Calculated properties

Calculations on strontium ruthenium oxide (Sr<sub>2</sub>Ru<sub>3</sub>O<sub>8</sub>) [C2/m] with r2SCAN yield a C<sub>46</sub> of 13.1 GPa.
Calculations on ZrCo2Cu [P4/mmm] with r2SCAN + SOC yield a zirconium orbital moment m<sub>orb</sub> for S ∥ c of -0.004 Bohr magnetons, a cobalt orbital moment m<sub>orb</sub> for S ∥ c of 0.031 Bohr magnetons, a Zr orbital moment for magnetization along the a axis of -0.006 Bohr magnetons and a Co orbital moment for magnetization along the a axis of 0.040 Bohr magnetons.
Calculations on Na<sub>3</sub>BaSr<sub>2</sub>Bi<sub>3</sub> intermetallic [Amm2] with r2SCAN shifted to the HSE06 gap + SOC yield a real part of the refractive index for E ∥ a at 589 nm of 3.44, a RI at 589 nm (along b) of 3.80 and a real part of the refractive index for E ∥ c at 589 nm of 3.83.
Calculations on Sc3Hf2Zr3 [Immm] with r2SCAN yield a real part of the dielectric constant at a wavelength of 633 nm of -6.9 and an imaginary dielectric function ε<sub>2</sub>(633 nm) of 15.
Calculations on yttrium niobium germanide (YNb<sub>2</sub>Ge<sub>2</sub>) [I4/mmm] with r2SCAN yield an atomic volume of 20 Å³ per atom.
With r2SCAN, we obtain for Co2Ga3 [P-3m1] an imaginary part of the interband dielectric function at 3 eV of 11 and an imaginary part of the interband dielectric function at 5 eV of 15.
With r2SCAN, we obtain for As1 Bi1 Mg2 O6 [Cmcm] an effective electron mass in the c direction of 0.44 m_0, an electron effective mass along [100] of 0.89 m_0 and an effective electron mass in the b direction of 47 m_0.
Calculations on Ca3 Ge3 In2 O12 [Ia-3d] with r2SCAN shifted to the HSE06 gap yield a static refractive index n(0) of 1.82, a high-frequency dielectric constant of 3.31, a refractive index n (λ = 589 nm) of 1.85, an Abbe number V<sub>d</sub> of 44, a direct-transition absorption onset at α = 1 × 10⁴ cm⁻¹ of 4.90 eV and a calculated E<sub>onset</sub> − E<sub>g</sub> of 0.29 eV.